First-principles data

compound; system; theory; remark; result
Co(0001) (clean surface); "surface Co atom (bonded to 9 Co, and to 2 C of the adsorbate; 0.2 Å above the adsorbate-free surface's top heavy atom) beside intact adsorbed Mo(C6H6)2, adsorbed at an areal density of 1.19/nm²"; PBEsol ΔSCF on r2SCAN+rVV10 geometries; "its lab check passed, but had no case like this; partly dissociated, with a bond stretched by over 18%; its calibration, in a metal, may not carry over; about the mean of a spin-split line"; Co 2p3/2 core-level binding energy relative to EF (calibrated against one experimental peak) 778.18 eV
bare Ti(0001); "Co atom (in C6H5CoO; bonded to 6 C, and to 3 Ti of the surface) of the adsorbed product of the step CoCp(CO)2 → Co(C5H5)(CO)* + CO*, coverage 0.84 per nm²"; r2SCAN ΔSCF on r2SCAN+rVV10 geometries; "its lab check passed, but had no case like this; its calibration, in a metal, may not carry over; the product may have lower forms; less sure for a transition metal in a compound"; Co 2p3/2 core-level binding energy relative to EF (calibrated against one experimental peak) 778.62 eV
hydroxylated monoclinic HfO2(-111) surface (2.3 terminal OH/nm², 2.3 bridging OH/nm²); Co atom (bonded to N and 3 C) of intact adsorbed Co(CO)3(NO), adsorbed at an areal density of 0.76/nm²; r2SCAN ΔSCF on r2SCAN+rVV10 geometries; "its lab check passed, but had no case like this; its calibration, in a metal, may not carry over; a bond of the surface opens; less sure for a transition metal in a compound"; EB(Co 2p3/2) (adsorbate-free surface E_vac = 0, calibrated to one experimental line) 786.07 eV
bare Ge(100) in the p(2×2) buckled-dimer reconstruction; Co atom (bonded to 7 C, and to Ge of the surface) of intact adsorbed CoCp(CO)2, adsorbed at an areal density of 0.78/nm²; r2SCAN ΔSCF on r2SCAN+rVV10 geometries; "its lab check passed, but had no case like this; its calibration, in a metal, may not carry over; less sure, as electrons probably drifted into a level that the hole pulls down; less sure for a transition metal in a compound"; EB(Co 2p3/2) (adsorbate-free surface E_vac = 0, calibrated to one experimental line) 786.08 eV